First-principles data

Within hybrid DFT (HSE06), AlIn3N4 in P-43m (remark: doubtful: it includes the strain energy of another functional's geometry) is found to have an energy of mixing from AlN and InN in the F-43m structure of 39.65 meV/atom.
tetragonal FePt₂Ni in P4/mmm, tetragonal (-2.25% uniaxial strain along [001]) was studied in DFT (r2SCAN), where its lowest optical phonon at the zone centre (negative if imaginary) equals 107.0 cm⁻¹.
Ag2SiTe3 in C2/c was studied in hybrid DFT (HSE06), where its mean distance from the Te site to its first shell of neighbours equals 2.690 Å.
orthorhombic ordered LiTa₀.₅Nb₀.₅O₃ in Amm2, orthorhombic (+1% biaxial strain in the (001) plane, other dimensions held) was studied in revTPSS, where its calculated smallest direct gap equals 3.319 eV.
monoclinic Mg₆Hf₂ZrIn₃ in C2/m, monoclinic (at 6 GPa) was studied in MACE-MPA-0 (machine-learned potential), where its volume equals 20.0 Å³ per atom.
Within hybrid DFT (HSE06), Sr2OS in R-3m (on the lattice of Ba2OS) is found to have a calculated smallest direct gap of 3.352 eV.
monoclinic ordered Mg₀.₄Zn₀.₆Se₀.₆Te₀.₂S₀.₂ in Cm, monoclinic was studied in DFT (r2SCAN), where its highest zone-centre vibration of the computed cell equals 339.7 cm⁻¹ and its energy of mixing from Mg2Zn3Se3Te2 and Mg2Zn3Se3S2 in the Cm structure equals 19.60 meV/atom.
tetragonal ordered BaSe₀.₇₅Te₀.₂₅ in I4/mmm, tetragonal was studied in PBEsol+D3, where its energy of formation equals -1.95 eV per atom.
Within PET-OMat-S (machine-learned potential), orthorhombic PbSi₄C in Imm2, orthorhombic is found to have a shear modulus (Hill average) of 34.50 GPa, a Young's modulus (Hill average) of 90.59 GPa, a Poisson's ratio (Hill average) of 0.313, a longitudinal speed of sound in a polycrystal of 5.197 km/s, a transverse speed of sound in a polycrystal of 2.713 km/s and an elastic Debye temperature of 335.3 K.
tetragonal Sr₄SnTe₅ in I4/mmm, tetragonal (-1.5% uniaxial strain along [001]) was studied in GW (G₀W₀@PBE), where its calculated smallest direct gap equals 1.230 eV.
Within DFT (r2SCAN), tetragonal GaVO₄ in I4₁/amd, tetragonal (on the lattice of ScVO4) is found to have a mean distance to the nearest neighbour of 1.787 Å and a mean distance from the Ga site to its 8 nearest neighbours of 2.262 Å.
Within DFT-PBEsol, tetragonal ordered Sn₀.₃Si₀.₇ in I-4m2, tetragonal (-1.5% biaxial strain in the (001) plane, other dimensions held) (remark: without LO-TO splitting) is found to have a top optical phonon of 479 cm⁻¹.